Calculated properties

| crystal | space group | case | method | result |
|---|---|---|---|---|
| Co₃Ge | Fm3̄m | - | PBEsol+DMFT | largest lasting moment of a d shell in the paramagnet 1.752 μB; largest instantaneous moment of a d shell 1.919 μB; mass enhancement of the quasiparticles 2.772 |
| Zr₂Pd₂InP | I4̄2d | - | PBEsol+DMFT | largest lasting moment of a d shell in the paramagnet 0.019 μB; largest instantaneous moment of a d shell 0.837 μB |
| Mo₃Rh | Pm3̄n | -0.75% biaxial strain in the (110) plane | PBEsol+DMFT | largest lasting moment of a d shell in the paramagnet 0.143 μB; largest instantaneous moment of a d shell 1.780 μB; mass enhancement of the quasiparticles 1.167 |
| MnFe₆Co | Pmm2 | - | PBEsol+DMFT | largest lasting moment of a d shell in the paramagnet 3.086 μB; largest instantaneous moment of a d shell 3.374 μB |
| CoAg | R-3m | at 4 GPa | PBEsol+DMFT | largest lasting moment of a d shell in the paramagnet 1.397 μB; largest instantaneous moment of a d shell 1.784 μB; mass enhancement of the quasiparticles 4.973 |
| CrIr₃ | P6₃/mmc | +2.25% uniaxial strain along [0001] | PBEsol+DMFT | largest lasting moment of a d shell in the paramagnet 0.472 μB; largest instantaneous moment of a d shell 2.092 μB; mass enhancement of the quasiparticles 1.249 |
| NbAl6 | C2/m | +1.6% uniaxial strain along [001] | PBEsol+DMFT | largest lasting moment of a d shell in the paramagnet 0.098 μB; largest instantaneous moment of a d shell 1.734 μB; mass enhancement of the quasiparticles 1.036 |
| Mo₂In₂C | P6₃/mmc | -1% biaxial strain in the (0001) plane | PBEsol+DMFT | largest lasting moment of a d shell in the paramagnet 0.103 μB; largest instantaneous moment of a d shell 1.750 μB; mass enhancement of the quasiparticles 1.103 |
| MnCo₂B₄ | Immm | - | PBEsol+DMFT | largest lasting moment of a d shell in the paramagnet 1.225 μB; largest instantaneous moment of a d shell 2.186 μB; mass enhancement of the quasiparticles 2.880 |
| Mn3CoGa4 | P4/mmm | +2% biaxial strain in the (110) plane | PBEsol+DMFT | largest lasting moment of a d shell in the paramagnet 2.723 μB; largest instantaneous moment of a d shell 3.088 μB |
| MnFe₂PdNi₂ | P4mm | - | PBEsol+DMFT | largest lasting moment of a d shell in the paramagnet 3.631 μB; largest instantaneous moment of a d shell 3.766 μB |
| Pt₄Co₂PdNi | Amm2 | - | PBEsol+DMFT | largest lasting moment of a d shell in the paramagnet 1.527 μB; largest instantaneous moment of a d shell 1.896 μB; mass enhancement of the quasiparticles 2.665 |
| Zr₃Cr₂C₂N₃ | I4mm | - | PBEsol+DMFT | largest lasting moment of a d shell in the paramagnet 3.099 μB; largest instantaneous moment of a d shell 3.305 μB |
| Ni₃S | C2/m | +5.4% shear strain between [010] and [100] | PBEsol+DMFT | largest lasting moment of a d shell in the paramagnet 0.184 μB; largest instantaneous moment of a d shell 1.023 μB; mass enhancement of the quasiparticles 1.708 |
| Cu₂V₂Se₃S₃ | Pm | - | PBEsol+DMFT | largest lasting moment of a d shell in the paramagnet 0.375 μB; largest instantaneous moment of a d shell 1.855 μB; mass enhancement of the quasiparticles 1.238 |
| Ti₄Ir₂Si₃Ge | Amm2 | - | PBEsol+DMFT | largest lasting moment of a d shell in the paramagnet 0.149 μB; largest instantaneous moment of a d shell 1.637 μB; mass enhancement of the quasiparticles 1.157 |